{"compound": "cobalt(III) phosphate (CoPO4)", "space_group": "Cc", "method": "r2SCAN+U+rVV10", "magnetic moment per atom [μB per atom]": 0.00}
{"compound": "In2TeS2", "space_group": "I41md", "method": "r2SCAN+rVV10", "magnetic moment per atom [μB per atom]": 0.00}
{"compound": "Ge3Te4", "space_group": "R-3m", "method": "DFT-r2SCAN", "magnetic moment per atom [μB per atom]": 0.00}
{"compound": "Ruddlesden-Popper Ca3Ti2O7", "method": "DFT-r2SCAN", "magnetic moment per atom [μB per atom]": 0.00}
{"compound": "Y12Co6Ga", "space_group": "Im-3", "method": "DFT-r2SCAN", "magnetic moment per atom [μB per atom]": 0.06}
{"compound": "TlO(OH)", "space_group": "Pmn21", "method": "DFT-r2SCAN", "magnetic moment per atom [μB per atom]": 0.00}
{"compound": "BeSiP2", "space_group": "I-42d", "method": "LAK", "magnetic moment per atom [μB per atom]": 0.00}
{"compound": "AgGa(SO4)2", "space_group": "C2/m", "method": "r2SCAN+rVV10", "magnetic moment per atom [μB per atom]": 0.00}
{"compound": "ZrCo6Ge6", "space_group": "P6/mmm", "method": "DFT-r2SCAN", "magnetic moment per atom [μB per atom]": 0.00}
{"compound": "Fe17Ni12", "space_group": "I-43m", "method": "DFT-r2SCAN", "magnetic moment per atom [μB per atom]": 1.99}
{"compound": "In2GeSe4", "space_group": "C2/m", "method": "optB86b-vdW", "magnetic moment per atom [μB per atom]": 0.00}
{"compound": "Sc2Pt6B", "space_group": "R-3m", "method": "DFT-r2SCAN", "magnetic moment per atom [μB per atom]": 0.00}
{"compound": "Th4Ni2C5", "space_group": "P2/m", "method": "DFT-r2SCAN", "magnetic moment per atom [μB per atom]": 0.00}
{"compound": "KCl5", "space_group": "P-1", "method": "rev-vdW-DF2", "magnetic moment per atom [μB per atom]": 0.00}
{"compound": "BaSiP2", "space_group": "I-42d", "method": "DFT-HSE06", "magnetic moment per atom [μB per atom]": 0.00}
{"compound": "Na4FeAl3O8", "space_group": "P1", "method": "DFT-r2SCAN", "remark": "the magnetic order is undecided", "magnetic moment per atom [μB per atom]": 0.31}